DFT results

[r²SCAN] Mg2NiZn2 [C2/c]: single-crystal elastic constant C11 = 126 GPa, single-crystal elastic constant C12 = 43.8 GPa, single-crystal elastic constant C13 = 68.2 GPa, single-crystal elastic constant C22 = 109 GPa, single-crystal elastic constant C23 = 57.2 GPa, single-crystal elastic constant C33 = 96.7 GPa